According to PBE, the (110) face of Mg4ZnO5 (space group I4/m, No. 87) (14.2 Å film) has an electron affinity of 2.29 eV.
At the PBEsol level, a (110)-oriented slab of cesium iodide (CsI) (about 10 Å thick) shows an electron affinity of 1.63 eV.